KLu₂NbO₆ (P2₁/c) was studied in PBEsol, where its v_t (polycrystal) equals 2.803 km/s and its elastic-constant Debye temperature T_D equals 389.6 K.

Within r²SCAN, Al₂PoTe₂ (Imm2) is found to have a v_t (polycrystal) of 1.747 km/s and an elastic-constant Debye temperature T_D of 178.9 K.

CuHgAlTe₃ (Cm) was studied in r²SCAN, where its v_t (polycrystal) equals 1.852 km/s and its elastic-constant Debye temperature T_D equals 198.8 K.

CdSr₂O₃ (C2/m) was studied in PBEsol, where its v_t (polycrystal) equals 2.733 km/s and its elastic-constant Debye temperature T_D equals 366.3 K.

HgMg₂Te₃ (Imm2) was studied in r²SCAN, where its v_t (polycrystal) equals 1.637 km/s and its elastic-constant Debye temperature T_D equals 168.4 K.

Within PBEsol, PtZn (Pmmn) is found to have a v_t (polycrystal) of 1.828 km/s and an elastic-constant Debye temperature T_D of 253.1 K.

Ge₂SnSiO₈ (Pmmm) was studied in r²SCAN, where its v_t (polycrystal) equals 4.817 km/s and its elastic-constant Debye temperature T_D equals 749.0 K.

Within PBEsol, MnCo₇ (P6̄m2) (remark: doubtful) is found to have a v_t (polycrystal) of 3.700 km/s and an elastic-constant Debye temperature T_D of 562.7 K.